Simulation summary

Task: estimate the LDA result for calcite-type iron borate (R-3c, rhombohedral) (+1.6% strain applied along the [0001] axis) (remark: not the ground state).
Answer: net magnetization 0.98 μB per atom

Q: What does GGA-PBE give for Hf3Co5B2 (P4/mbm)?
A: The net magnetization is 0.00 μB per atom.

Task: estimate the GGA-PBEsol result for Nd2BiO2 (I4/mmm, tetragonal) (ε_biax = +2% in the (001) plane).
Answer: net magnetization 1.22 μB per atom

Task: estimate the r²SCAN result for La2FeAlO6 (P4/mmm, tetragonal) (remark: doubtful).
Answer: net magnetization 0.46 μB per atom

Task: estimate the r²SCAN+D3(BJ) result for LiDyPCl (R3m, rhombohedral).
Answer: net magnetization 1.25 μB per atom

Q: What does WC give for Co2Cu (I4/mmm)?
A: The net magnetization is 1.05 μB per atom.

Q: What does GGA-PBEsol give for IrCo2NiCu4 (P4/mmm) (on the lattice of IrCo2NiAl4)?
A: The net magnetization is 0.53 μB per atom.

Task: estimate the rVV10 result for CuH4VO4 (P-1, triclinic).
Answer: net magnetization 0.20 μB per atom